DFT results

the transition state of the gas-phase ligand exchange SiHCl3 + BBr3 → SiHBrCl2 + BBr2Cl, singlet path
functional: ωB97X-D3(BJ)
r(Si–Cl) for the bond being broken: 2.31 Å
bond order (Mayer) of the Si–Cl bond undergoing cleavage: 0.69
r(B–Br) for the bond being broken: 2.06 Å
bond order (Mayer) of the B–Br bond undergoing cleavage: 0.90
Si···Br separation in the nascent bond: 2.54 Å
Mayer bond order of the forming Si-Br bond: 0.64

gas-phase TS for protolytic formation of SiCl₃OCH₂CH₃ from SiCl₄ and CH₃CH₂OH with release of HCl, singlet reaction channel
functional: ωB97X-D3(BJ)
r(Si–Cl) for the bond being broken: 2.59 Å
bond order (Mayer) of the Si–Cl bond undergoing cleavage: 0.52
r(H–O) for the bond being broken: 1.09 Å
bond order (Mayer) of the H–O bond undergoing cleavage: 0.59
Si···O separation in the nascent bond: 1.74 Å
Mayer bond order of the forming Si-O bond: 0.88